Compound  System  Method  Remark  Mean ICOHP of the intact In–P back bonds before modification, for surface In bonded to 1 Br of the added atoms [eV]  Mean ICOHP of remaining indium–phosphorus back bonds after the modification at surface In attached to 1 added Br [eV]
initially clean InP(110) with 6.1 adsorbed HBr molecules per nm²  A = 1.47 nm² per surface cell  r²SCAN+rVV10  a rebuilt layer, which a real surface needn't reach; from a provisional projection  -4.78  -4.44